We ran r2SCAN+rVV10 with HSE06 band edges on P63/mmc WB2(0001) on 4H SiC(10-10), fit 3 (remark: this method failed a lab check: a barrier's change between two metals on one substrate) and found that its n-type barrier height is 1.68 eV and its p-type barrier height is 1.46 eV.
When hexagonal AuSn (10-11)/trirutile zinc antimonate (100) is calculated with r2SCAN+rVV10 with HSE06 band edges (remark: this method failed a lab check: a barrier's change between two metals on one substrate), the n-type barrier height is -0.195 eV and the p-type barrier height is 3.01 eV.